DFT results

We ran PBE0-D3(BJ)//ωB97X-D3(BJ) on the pre-reaction complex for the gas-phase abstraction reaction RhCl3 + SiH3 → RhCl2 + SiH3Cl (S = 1/2) (remark: not checked against measurements; a ground state's spin is unsure) and found that its ΔH(298 K) relative to separated reactants is -273.2 kJ/mol. When an O atom (in C11H20O2; bonded to C, and to Si of the surface; accepting an H bond from O) of reacted 2,2,6,6-tetramethyl-3,5-heptanedione (enol) (turned into C12H23O2 (with CH3 from the slab, on Si)) on amorphous SiO2 with 4.1 Si-CH3 groups/nm² (coverage 0.34 × 10¹⁴ cm⁻²) is calculated with r2SCAN ΔSCF on r2SCAN+rVV10 geometries (remark: its lab check passed, but had no case like this; one small patch, and a learned potential made the glass; other products may be lower), the O 1s XPS binding energy referred to the vacuum level of the surface before adsorption and calibrated to a single measured peak is 537.12 eV, the oxygen 1s core-electron binding energy shift (ΔCEBE) from the same level in the substrate is -0.22 eV, the initial-state O 1s chemical shift referenced to the substrate signal is 0.03 eV and the ΔBE_final(O 1s) vs. substrate peak is -0.25 eV. When the reaction Si2H5* → SiH(SiH3)* + H* (decomposition of an adsorbed fragment; the group's H moves to a surface Ge atom that is two bonds from its site, and its Si atom bonds to a surface Ge atom that is two bonds from its site) at the two atoms of one dimer (Ge-Si2H5 and Ge-H) on otherwise clean silicon (001)-(2×1) surface whose top atomic layer is germanium (2.36 nm² supercell) is calculated with r2SCAN+rVV10 (remark: a state with two lone dangling bonds may have a lower, spin-polarized form), the new H-Ge bond length in the product is 1.54 angstrom and the new Si-Ge bond length in the product is 2.46 angstrom. We ran r2SCAN-D4//ωB97X-D3(BJ) on dissociative ionization of gas-phase SiH2FCl by electron impact to give SiHFCl⁺ + H + 2e⁻ (remark: not checked against measurements) and found that its E_th (thermochemical, 0 K) is 11.96 eV. We ran r2SCAN on a Ga atom (bonded to 4 O; 3.56 Å from the defect) at interstitial H (charge -1; as H on metal; nearest metals Zn at 1.7 Å, Zn at 1.9 Å, Ga at 2.4 Å, Ga at 3.2 Å and Zn at 3.3 Å) in amorphous Ga-Zn-O with Ga:Zn = 1:1 (remark: not checked against measurements; a learned potential made the glass; usually not the lowest form at this charge; without the cell's charged background, about 0.2 eV higher per unit of positive charge; with the core hole its sign may differ) and found that its Ga 1s binding energy shift without final-state effects, relative to the Ga average in the defect-free film is -0.39 eV and its Ga 1s binding energy shift in the initial-state approximation, relative to the same atom without the defect is -0.07 eV. When the reaction Si-N + HF → Si-F + H-N of one molecule with one Si-N bond in hydrogenated amorphous silicon nitride (a-SiN:H, 20 at.% H, Si44N62H26 supercell) (one representative bond of length 1.76 Å between the attacked Si (bound to 4 N) and the departing N (bound to 1 H and 2 Si, at 103° and 121° to the bond)) is calculated with PBE0-D3(BJ) on r2SCAN+rVV10 geometries (remark: the glass is a bond-switching model), the calculated E_g (Γ point, unreacted cell without the molecule) is 6.19 eV and the calculated cell bandgap at the Γ point with the molecule adjacent, prior to reaction is 6.16 eV. We ran a mean-field microkinetic model on RPBE//rev-vdW-DF2 (worse than guessing on published processes) on thermal ALD of Rh on Rh(111) from Rh(acac)3, then H2O (doses: 10 Pa for 2 s then 100 Pa for 10 s, with 5 s purges, acac: acetylacetonate) (remark: this model missed its lab check; the model has no sink for the precursor's carbon, so any that stays limits growth; no growth of Rh; that may be false, as this functional puts deposition too far uphill) and found that its net Rh GPC at 100 °C is 0.00 atoms/nm², its net Rh GPC at 200 °C is 0.00 atoms/nm², its net Rh GPC at 300 °C is 0.00 atoms/nm² and its net Rh GPC at 400 °C is 0.00 atoms/nm². We ran r2SCAN+rVV10 on GaMe3 adsorbed on hydroxylated wurtzite ZnO(0001), with 5.6 bridging OH per nm² (molecular adsorption, coverage 0.92 nm⁻²) (remark: the slab has an unscreened polarization field; at best metastable, as a reacted form is lower in r2SCAN+rVV10; a bond of the surface opens) and found that its Bader charge on the adsorbate (net, positive for electron loss) is -0.06 e and its adsorption-induced vacuum level shift is 1.31 eV. We ran ωB97M-V without VV10//ωB97X-D3(BJ) on gaseous ZnCl (name: zinc monochloride) (remark: not checked against measurements) and found that its orientationally averaged static electronic polarizability is 7.11 Å^3. We ran r2SCAN on the Σ29 (520)[001] symmetric tilt grain boundary in CsCl-type NiAl and found that its minimum Al–Al separation is 2.54 angstrom, its shortest aluminum-nickel distance is 2.35 angstrom and its minimum Ni–Ni separation is 2.36 angstrom. We ran r2SCAN-D4//ωB97X-D3(BJ) on gaseous Ni(OH)(acac) (name: (acetylacetonato)(hydroxo)nickel) (remark: not checked against measurements; an electronic state is unsure) and found that its IP_vert is 8.21 eV. When an O atom (bonded to 4 In; 2.84 Å from the defect) at interstitial H (charge -1; as H on metal; nearest metals In at 1.8 Å, In at 2.0 Å, In at 2.2 Å, In at 3.0 Å and In at 3.4 Å) in amorphous In2O3 is calculated with r2SCAN (remark: not checked against measurements; a learned potential made the glass; usually not the lowest form at this charge; includes a lasting rearrangement of the glass; without the cell's charged background, about 0.2 eV higher per unit of positive charge; with the core hole its sign may differ), the O 1s binding energy shift without final-state effects, relative to the O average in the defect-free film is 0.07 eV and the O 1s binding energy shift in the initial-state approximation, relative to the same atom without the defect is 0.15 eV. We ran PBEsol ΔSCF on r2SCAN+rVV10 geometries on an O atom (in C5H7O2; bonded to C, and to Hf of the surface) of reacted acetylacetone (enol) (split into C5H7O2 (on Hf) and H (on N)) on aminated monoclinic HfO2(001) slab with 3.8 NH2 and 3.8 OH per nm², both in bridge sites (coverage 0.95 × 10¹⁴ cm⁻²) (remark: its lab check passed, but had no case like this; the surface is metastable, as it has a lower form; other products may be lower) and found that its O 1s XPS binding energy referred to the vacuum level of the surface before adsorption and calibrated to a single measured peak is 536.54 eV and its oxygen 1s core-electron binding energy shift (ΔCEBE) from the same level in the substrate is 1.73 eV. When ZnI2 in I4_1/acd is calculated with r2SCAN+rVV10//rev-vdW-DF2 (remark: not checked against measurements), the formation energy (from solid Zn and I₂ gas) is -0.94 eV/atom. We ran HSE06 ΔSCF on r2SCAN geometries on a random atom in amorphous In-Ga-Zn oxide (In:Ga:Zn = 1:1:4) (defect-free) (remark: not checked against measurements; a learned potential made the glass) and found that its XPS binding-energy shift of Zn 2p from the zinc average in the defect-free film (lowest value among 8 sites) is -0.20 eV, its Zn 2p core-level binding energy shift relative to the Zn average in the defect-free film (maximum over 8 sites) is 0.42 eV and its Zn 2p XPS BE shift variability between sites (1 SD, n = 8) is 0.20 eV. When the gas-phase ion-pair dissociation e⁻ + SiFBr3 → SiBr3⁺ + F⁻ + e⁻ is calculated with CCSD(T)//ωB97X-D3(BJ) (remark: not checked against measurements), the E_th (thermochemical, 0 K) is 10.69 eV.